With r2SCAN+rVV10, we obtain for a magnesium-on-lithium substitution (Mg_Li) in lithium tantalum oxide Li₃TaO₄ (space group I4̄3m) (1 of 12 replaced) a net spin moment of the cell of 1 μB and a largest spin moment on one atom of 0.315 μB.

With SOGGA, we obtain for the neutral thallium vacancy (V_Tl) in rubidium potassium thallium iodide Rb₂KTlI₄ (space group P2/m) (32-atom supercell) a net spin moment of the cell of 1.002 μB and a largest spin moment on one atom of 0.081 μB.

Calculations on intermetallic ScCuAgAl₃ (space group P6₃/mmc) with PET-OMAD-S (machine-learned potential) yield a formation energy of -0.28 eV/atom.

With TASK, we obtain for a neutral La vacancy in LaYCN2O2 (space group P3m1) (28-atom cell) a computed widest gap near the Fermi level of 4.861 eV and a computed gap between filled and empty levels of 0.000 eV.